Task: estimate the HSE06-D3(BJ)//r²SCAN+rVV10 result for the etch step (*Si)SiHF2 + H2O(g) → *SiH + SiHF2(OH)(g) (H2O breaking the last Si-Si back bond) on H-covered Si(111) with one adatom bound to each topmost Si (1.15 nm² supercell) (remark: not checked against measurements).
Answer: adsorption energy ΔE_ads of the unreacted species (more negative = more strongly bound) -0.21 eV, E(separated products) − E(separated reactants) -0.79 eV, reaction energy before product desorption (relative to isolated reactants) -1.01 eV and desorption energy of the gas-phase product 0.21 eV

Task: estimate the rev-vdW-DF2//r²SCAN+rVV10 result for the etch step (*O)2Si(CH3)2 + H2O(g) → (*O)2Si(CH3)(OH) + CH4(g) (H2O replacing CH3) on amorphous SiO2 surface bearing 4.1 Si-CH3 groups per square nanometer (site: Si, initial bonds: O 1.64 Å, O 1.65 Å, C 1.84 Å, C 1.85 Å, bond broken: 1.85 Å, cell area: 1.45 nm²) (remark: not checked against measurements; one patch of a glass that a learned potential made; one site of one small amorphous model).
Answer: adsorption energy ΔE_ads of the unreacted species (more negative = more strongly bound) -0.33 eV and reaction energy ΔE at the most favourable site found (isolated reactants to isolated products) -1.80 eV